Within PBE, Ag3Cu3Al2 (space group R-3m, #166) (-3.6% biaxial (0001) strain at constant perpendicular cell length) (remark: doubtful: the k-mesh, or the interpolation on it, may be too coarse) is found to have a density of states within about 0.2 eV of the Fermi level of 0.262 states/eV per atom.

Within AM05, Fe3NiSb3As5 (space group Pm, #6) (remark: doubtful: the average over energy may be far from the value at the Fermi level itself, and can even change the other way) is found to have a density of states within about 0.4 eV of the Fermi level of 0.487 states/eV per atom.

ordered Sc0.75Al0.25N (space group Pmmm, #47) was studied in PBEsol, where its bulk modulus equals 220 GPa.

chalcopyrite-type LiPN2 (-1.5% biaxial (001) strain at constant perpendicular cell length) was studied in PBE, where its mean electron mass equals 0.44 electron masses.

Within LDA, Mg3AsH3 (space group Pm-3m, #221) is found to have a volume of 17 Å³ per atom.

Within PBE, Sn2GeSi (space group Pmm2) (-1.5% uniaxial strain along [100]) is found to have a volume of 29 Å³ per atom.

Within PBEsol, ordered Hg0.25Zn0.75S (space group Pm, #6) (at p = 4.5 GPa) is found to have a lattice constant a of 6.269 Å, a lattice constant b of 3.775 Å, a lattice constant c of 6.609 Å, a density of 5.574 g/cm³ and a mean distance to the nearest neighbour of 2.301 Å.

chalcopyrite AgGaS2 (space group I-42d) (+1% biaxial strain in the (001) plane) was studied in PBE (remark: doubtful), where its computed band gap equals 0.8 eV. Experimentally, unstrained AgGaS2 (I-42d) has a band gap of 2.56 eV.

Cs3Cl2Br (space group Immm, #71) (-1.2% [100] uniaxial strain) was studied in vdW-DF-cx, where its mean electron mass equals 0.39 electron masses.

Within r2SCAN+D3(BJ), Mg3P2 (space group P-3m1, #164) (remark: without LO-TO splitting) is found to have a top optical phonon of 356 cm⁻¹.

CaAgGaSb2 (space group P3m1) (-2% biaxial strain in the (0001) plane) was studied in PBEsol, where its lattice constant a equals 4.430 Å, its lattice constant c equals 7.500 Å, its density equals 6.007 g/cm³, its mean distance to the nearest neighbour equals 2.788 Å, its shortest distance from Ca to its first shell of neighbours equals 3.066 Å and its longest distance from Ca to its first shell of neighbours equals 4.031 Å.

Within PBE, TaNb2P3 (space group P-6m2, #187) is found to have a computed band gap of 0.0 eV.